Computed values

Calculations on a sheet of alpha-PbO (space group P4/nmm) (2 layers) with HSE06@PBE yield a calculated Eg of 2.86 eV. Measurements on bulk PbO (α-PbO litharge, tetragonal, P4/nmm) find a band gap of 1.92 eV. Calculations on a cubic GeTe(100) slab (12.0 Å thick film) with DFT (LDA) yield a calculated Eg of 0.49 eV. In the lab, bulk GeTe (R3m) shows an optical gap of 0.5 eV.